Calculated properties

Crystal, Symmetry, Functional, Remark, Result
Fe₅Ir₃, Cmmm, r2SCAN meta-GGA, the crystal is unstable, energy given off on taking up solid Al 1.96 eV per Al atom
Pa₃Al, Pm3̄m, r2SCAN meta-GGA, the crystal is unstable, energy given off on taking up solid Al 0.52 eV per Al atom
Ca₃Hg₂, P4/mbm, r2SCAN meta-GGA, -, energy given off on taking up solid Al 0.47 eV per Al atom; mass that the first step takes up as Al 10.3 %
W₃Al, Pm3̄n, r2SCAN meta-GGA, -, energy given off on taking up solid Al 0.27 eV per Al atom; mass that the first step takes up as Al 32.6 %
Tm₂NbCo₂, Immm, r2SCAN meta-GGA, the crystal is unstable, energy given off on taking up solid Al 1.29 eV per Al atom
Ca2Au2Pb, P4/mbm, r2SCAN meta-GGA, -, energy given off on taking up solid Al 0.48 eV per Al atom; mass that the first step takes up as Al 5.3 %
SrTi2Sb2O, P4/mmm, r2SCAN meta-GGA, -, energy given off on taking up solid Al 0.72 eV per Al atom; mass that the first step takes up as Al 4.7 %